{"compound": "Pca2₁ ZrO2 with 6.25% Mg on cation sites, compensated by vacancies on 3.12% of O sites", "system": "(001) film at 0% biaxial strain, one quasi-random Zr30Mg2O62 cell", "method": "r2SCAN+rVV10", "remark": "not checked against measurements; the polar phase is strongly distorted", "calculated bandgap energy (counting any defect levels) [eV]": 4.29}
{"compound": "amorphous InGaZnO4", "system": "O atom (bonded to 1 In, 1 Ga and 1 Zn; 2.56 Å from the defect) at interstitial H (charge +1; as a hydroxyl; nearest metals Ga at 2.4 Å, Zn at 2.4 Å, Zn at 2.5 Å, Zn at 2.8 Å and Ga at 2.9 Å)", "method": "r2SCAN", "remark": "such values missed their lab check; a learned potential made the glass", "¹⁷O quadrupole coupling constant (C_Q) [MHz]": -2.93, "quadrupole asymmetry parameter η": 0.39}
{"compound": "HF-assisted hydrolysis of the Si–F bond in Si(OH)3-F in aqueous solution", "system": "3 further explicit waters, etchant at 1 mol/L, associative path", "method": "LC-ωPBE-D3(BJ)/SMD//B3LYP-D4", "remark": "this method missed its lab check", "Gibbs free energy barrier at 25 °C (largest rise from the reactants or any preceding minimum) [kJ mol⁻¹]": 76.3, "log10(k_Eyring/s⁻¹) per bond at 25 °C with 1 mol/L etchant": -0.6}
{"compound": "NH2- and H-covered AlN(10-10), each outermost Al bearing one NH2 and each outermost N one H", "system": "reaction N-H* + N-AlMeCl* → (N)2AlCl* + CH4 (later ligand exchange; following N-H* + AlMe2Cl → N-AlMeCl* + CH4; the grafted Al is bonded to one N and one NH2 of the surface), 0.93 nm² cell", "method": "HSE06-D3(BJ)//r2SCAN+rVV10", "remark": "not checked against measurements", "reaction energy to infinitely separated products (best site among those sampled) [eV]": 0.60}
{"compound": "gaseous Ru(dmbd)(CO)", "system": "name: carbonyl(2,3-dimethylbutadiene)ruthenium", "method": "B2GP-PLYP-D3(BJ)//ωB97X-D3(BJ)", "remark": "not checked against measurements", "vertical ionization potential [eV]": 7.44, "adiabatic IE [eV]": 6.92, "VEA [eV]": 0.48, "electron affinity (adiabatic) [eV]": 0.79, "anion VDE [eV]": 0.99}
{"compound": "wurtzite GaN", "system": "As–P defect pair (As_{N}–P_{N}), charge +2, atom: As with 4 Ga at 2.31 to 2.52 Å and 1 P at 2.46 Å, part of the defect", "method": "r2SCAN ΔSCF", "remark": "such values missed their lab check", "initial-state term of ΔEB(As 3d) (reference: As on the Ga site, defect charge +2) [eV]": -2.85}
{"compound": "diamond cubic Si", "space_group": "Fd-3m", "system": "Sn on Si's site next to interstitial C, charge +1, Cs symmetry, local vibrational mode: the highest of 2", "method": "r2SCAN", "fractional contribution of the defect's carbon atom to the kinetic energy of the mode": 0.82, "squared amplitude of the normalized mass-weighted eigenvector on a Si atom 1.82 Å from the defect C": 0.07, "squared amplitude of the normalized mass-weighted eigenvector on a Si atom 1.78 Å from the defect C": 0.07, "squared amplitude of the normalized mass-weighted eigenvector on a Si atom 1.83 Å from the defect C": 0.04, "angle between ⟨111⟩ and the displacement of the defect C atom [degrees]": 8}
{"compound": "reaction Mo(acac)* + O* → Mo(CH3C(O)CHC(CH2)O)* + OH* on Mo(111)", "system": "acac: acetylacetonate", "method": "harmonic transition-state theory on r2SCAN+rVV10//rev-vdW-DF2", "remark": "the same calculation in rev-vdW-DF2 missed its lab check on barriers", "log10(kf/s⁻¹) at 200 °C, per site at unit coverages": 4.8, "log10(kf/s⁻¹) at 300 °C, per site at unit coverages": 6.1, "log10(kf/s⁻¹) at 400 °C, per site at unit coverages": 7.0, "log10 kb (s⁻¹ per site, unit coverages) at 300 °C": 5.4}